With PBEsol, we obtain for W₁₀O₂₉ (space group P2/m, #10) a formation enthalpy of -2.2 eV atom⁻¹. Experiment gives W10O29 (P2/m) a formation enthalpy of -16200 kJ/mol for W20O58 (monoclinic). Calculations on Mo3Sb7 (space group Im-3m) with LDA yield a formation enthalpy of -0.1 eV atom⁻¹. Calculations on chalcopyrite ZnGeAs2 (space group I-42d) with PBEsol yield a formation enthalpy of -0.1 eV atom⁻¹. In experiments on it, the formation enthalpy is -73.2 kJ/mol. With PET-OMat (a learned potential that was trained on PBE), at its own relaxed structure and not DFT's, we obtain for m-hafnium dioxide a formation enthalpy of -3.6 eV atom⁻¹. As measured, HfO2 (P21/c) has a formation enthalpy of -1144.7 kJ/mol (monoclinic, 298 K). With HSEsol, we obtain for spinel tricobalt tetraoxide a formation enthalpy of -1.5 eV atom⁻¹. Measurements on it find a formation enthalpy of -892 kJ/mol (cubic). With rVV10, we obtain for IrSn₂ (space group Fm-3m, #225) a formation enthalpy of -0.2 eV atom⁻¹. Calculations on hexagonal lanthanum(III) oxide (space group P-3m1, #164) with BEEF-vdW yield a formation enthalpy of -3.5 eV atom⁻¹. In experiments on it, the formation enthalpy is -1794.1 kJ/mol (298 K). Calculations on monoclinic copper germanium sulphide with r2SCAN0 yield a formation enthalpy of -0.5 eV atom⁻¹. When it is measured, the formation enthalpy is -213.7 kJ/mol (298 K, EMF).